Task: estimate the DFT (LDA) result for rutile CoF2 (biaxially strained by -0.8% in the (001) plane).
Answer: net spin moment 1.00 Bohr magnetons per atom